DFT results

| Crystal | System | Functional | Remark | ΔE_b for electron capture, q = +2 (classical, from potential energy curves along the configuration coordinate) [eV] | non-radiative electron-capture barrier by Marcus theory, starting from charge state +2 [eV] |
|---|---|---|---|---|---|
| monoclinic hafnium dioxide | W on the Hf site, total magnetic moment 0 μB for q = +2 and 1 μB for q = +1 | r2SCAN | such barriers missed their lab check, and real ones can be far lower | 0.69 | 0.69 |